When diamond-cubic germanium is calculated with an estimate of the branch point (r2SCAN), the branch-point energy relative to the valence band maximum is -0.32 eV.